According to r²SCAN, orthorhombic BeCdSe2 (space group Pmn21) has a high-frequency dielectric constant ε_∞ of 6.15, an ε_ionic of 3.27, an index of refraction of 2.48, a n_max − n_min of 0.114, a R (below E_g) of 0.181 and an electronic polarisability of 13.4 Å³ per formula unit.
According to HSE06, trigonal F6InSbV (space group P3) has a high-frequency dielectric constant ε_∞ of 3.07, an index of refraction of 1.75, a n_max − n_min of 0.083, a R (below E_g) of 0.075 and an electronic polarisability of 14.2 Å³ per formula unit.
At the r2SCAN and HSE06 level, monoclinic AgF4Mg (space group P21/c) shows a high-frequency dielectric constant ε_∞ of 2.57, an ε_ionic of 3.88, an index of refraction of 1.60, a n_max − n_min of 0.101, a R (below E_g) of 0.053 and an electronic polarisability of 6.14 Å³ per formula unit.
According to r2SCAN and r2SCAN+rVV10, orthorhombic BaSn3Te4 (space group Cmmm) (remark: has imaginary modes) has a high-frequency dielectric constant ε_∞ of 22.3, an index of refraction of 4.72, a n_max − n_min of 0.201, a R (below E_g) of 0.423, an electronic polarisability of 58.2 Å³ per formula unit and a highest infrared-active longitudinal optical mode frequency of 140 cm-1.
According to r²SCAN, tetragonal O5S2Sm2Ti2 (space group I4/mmm) has a high-frequency dielectric constant ε_∞ of 6.20, an ε_ionic of 41.4, an index of refraction of 2.49, a n_max − n_min of 0.008, a R (below E_g) of 0.182 and an electronic polarisability of 25.5 Å³ per formula unit.
According to HSE06, rhombohedral Co2O6PdRh (space group R3) has a high-frequency dielectric constant ε_∞ of 10.7, an index of refraction of 3.27, a n_max − n_min of 0.227, a R (below E_g) of 0.282 and an electronic polarisability of 18.2 Å³ per formula unit.
According to r2SCAN+U and HSE06, Ba2MnTeO6 (space group Fm-3m) has a high-frequency dielectric constant ε_∞ of 4.06, an ε_ionic of 12.7, an index of refraction of 2.01, a n_max − n_min of 0.000, a R (below E_g) of 0.113 and an electronic polarisability of 16.8 Å³ per formula unit.
At the r²SCAN level, Na3PaF8 (space group I4/mmm) shows a high-frequency dielectric constant ε_∞ of 2.19, an ε_ionic of 3.94, an index of refraction of 1.48, a n_max − n_min of 0.011, a R (below E_g) of 0.038 and an electronic polarisability of 10.8 Å³ per formula unit.
At the r²SCAN level, beta-B3Ba3O9Y shows a high-frequency dielectric constant ε_∞ of 3.18, an ε_ionic of 8.27, an index of refraction of 1.78, a n_max − n_min of 0.017, a R (below E_g) of 0.079 and an electronic polarisability of 23.1 Å³ per formula unit.
According to HSE06, rhombohedral zinc cyanamide (space group R-3m) has a high-frequency dielectric constant ε_∞ of 4.24, an index of refraction of 2.06, a n_max − n_min of 0.721, a R (below E_g) of 0.120 and an electronic polarisability of 5.25 Å³ per formula unit.
According to r2SCAN and r2SCAN+rVV10, monoclinic As3Cd2Ge2P (space group C2) has a high-frequency dielectric constant ε_∞ of 13.2, an ε_ionic of 2.32, an index of refraction of 3.64, a n_max − n_min of 0.104, a R (below E_g) of 0.324 and an electronic polarisability of 37.1 Å³ per formula unit.
According to HSE06, orthorhombic CdCsGdSe3 (space group Cmcm) has a high-frequency dielectric constant ε_∞ of 5.01, an index of refraction of 2.24, a n_max − n_min of 0.306, a R (below E_g) of 0.146 and an electronic polarisability of 25.7 Å³ per formula unit.
At the HSE06 level, Ca3GeSi2O9 (space group P-1) shows a high-frequency dielectric constant ε_∞ of 2.69, an index of refraction of 1.64, a n_max − n_min of 0.021, a R (below E_g) of 0.059 and an electronic polarisability of 17.6 Å³ per formula unit.
According to r2SCAN and HSE06, monoclinic CuO7Y4 (space group C2/m) has a high-frequency dielectric constant ε_∞ of 4.21, an ε_ionic of 15.3, an index of refraction of 2.05, a n_max − n_min of 0.195, a R (below E_g) of 0.119 and an electronic polarisability of 19.1 Å³ per formula unit.
According to r2SCAN+U+rVV10 and HSE06, triclinic Tl2Ni(H2P2O7)2·2H2O (space group P-1) has a high-frequency dielectric constant ε_∞ of 2.69, an ε_ionic of 5.27, an index of refraction of 1.64, a n_max − n_min of 0.027, a R (below E_g) of 0.059 and an electronic polarisability of 30.1 Å³ per formula unit.
According to HSE06, monoclinic strontium orthogermanate (space group P21/c) has a high-frequency dielectric constant ε_∞ of 3.11, an index of refraction of 1.76, a n_max − n_min of 0.033, a R (below E_g) of 0.076 and an electronic polarisability of 10.3 Å³ per formula unit.
According to HSE06, rhombohedral CsGdS2 (space group R-3m) has a high-frequency dielectric constant ε_∞ of 4.53, an index of refraction of 2.13, a n_max − n_min of 0.131, a R (below E_g) of 0.130 and an electronic polarisability of 15.1 Å³ per formula unit.
According to HSE06, triclinic Ag2BaF8Zn (space group P-1) has a high-frequency dielectric constant ε_∞ of 2.71, an index of refraction of 1.65, a n_max − n_min of 0.231, a R (below E_g) of 0.060 and an electronic polarisability of 15.8 Å³ per formula unit.
According to HSE06, rhombohedral As2CaNi2O8 (space group R-3) has a high-frequency dielectric constant ε_∞ of 3.48, an index of refraction of 1.87, a n_max − n_min of 0.044, a R (below E_g) of 0.091 and an electronic polarisability of 16.2 Å³ per formula unit.
According to r2SCAN+U and HSE06, tetragonal CrGaO6Sb (space group P42nm) has a high-frequency dielectric constant ε_∞ of 5.19, an ε_ionic of 15.3, an index of refraction of 2.28, a n_max − n_min of 0.066, a R (below E_g) of 0.152 and an electronic polarisability of 12.9 Å³ per formula unit.
At the HSE06 level, monoclinic Ho2O11Te4 (space group C2/c) shows a high-frequency dielectric constant ε_∞ of 4.22, an index of refraction of 2.05, a n_max − n_min of 0.273, a R (below E_g) of 0.119 and an electronic polarisability of 30.2 Å³ per formula unit.
According to r²SCAN, monoclinic lead titanium oxide (space group P21/m) has a high-frequency dielectric constant ε_∞ of 5.02, an ε_ionic of 20.7, an index of refraction of 2.24, a n_max − n_min of 0.126, a R (below E_g) of 0.146 and an electronic polarisability of 10.4 Å³ per formula unit. Experiment gives PbTiO3 (P4mm) an electronic permittivity of 6.25 and a refractive index of 2.6977 (at 589 nm).
According to r2SCAN and r2SCAN+rVV10, Sr3Te2Se (space group P-3m1) has a high-frequency dielectric constant ε_∞ of 5.20, an ε_ionic of 5.13, an index of refraction of 2.28, a n_max − n_min of 0.006, a R (below E_g) of 0.152 and an electronic polarisability of 29.0 Å³ per formula unit.
According to HSE06, trigonal Ag2As2CaSr (space group P-3m1) has a high-frequency dielectric constant ε_∞ of 12.7, an index of refraction of 3.57, a n_max − n_min of 0.761, a R (below E_g) of 0.316 and an electronic polarisability of 26.9 Å³ per formula unit.
At the HSE06 level, Cu2BeSiSe4 (space group I-42m) shows a high-frequency dielectric constant ε_∞ of 7.02, an index of refraction of 2.65, a n_max − n_min of 0.096, a R (below E_g) of 0.204 and an electronic polarisability of 25.1 Å³ per formula unit.
According to HSE06, Ba5SnS6 (space group C2/m) has a high-frequency dielectric constant ε_∞ of 5.11, an index of refraction of 2.26, a n_max − n_min of 0.006, a R (below E_g) of 0.149 and an electronic polarisability of 51.8 Å³ per formula unit.
According to HSE06, monoclinic Ge2MgO6Sr (space group C2/c) has a high-frequency dielectric constant ε_∞ of 3.06, an index of refraction of 1.75, a n_max − n_min of 0.030, a R (below E_g) of 0.074 and an electronic polarisability of 12.2 Å³ per formula unit.
According to r2SCAN and r2SCAN+rVV10, trigonal Bi2S6Sr5Te2 (space group P-3m1) has a high-frequency dielectric constant ε_∞ of 7.28, an ε_ionic of 15.0, an index of refraction of 2.70, a n_max − n_min of 0.499, a R (below E_g) of 0.211 and an electronic polarisability of 70.0 Å³ per formula unit.
According to HSE06, rhombohedral Ni2O6SnZr (space group R3) has a high-frequency dielectric constant ε_∞ of 4.33, an index of refraction of 2.08, a n_max − n_min of 0.027, a R (below E_g) of 0.123 and an electronic polarisability of 14.1 Å³ per formula unit.
According to r²SCAN, rhombohedral In6O12W (space group R-3) has a high-frequency dielectric constant ε_∞ of 4.83, an ε_ionic of 30.9, an index of refraction of 2.20, a n_max − n_min of 0.062, a R (below E_g) of 0.140 and an electronic polarisability of 31.3 Å³ per formula unit.
According to HSE06, SrFeBP2O8(OH)2 (space group C2/c) has a high-frequency dielectric constant ε_∞ of 2.92, an index of refraction of 1.71, a n_max − n_min of 0.039, a R (below E_g) of 0.069 and an electronic polarisability of 16.8 Å³ per formula unit.
According to r²SCAN, tetragonal lead bismuth niobate (space group I4/mmm) (remark: has imaginary modes) has a high-frequency dielectric constant ε_∞ of 6.45, an index of refraction of 2.54, a n_max − n_min of 0.138, a R (below E_g) of 0.189, an electronic polarisability of 29.1 Å³ per formula unit and a highest infrared-active longitudinal optical mode frequency of 786 cm-1.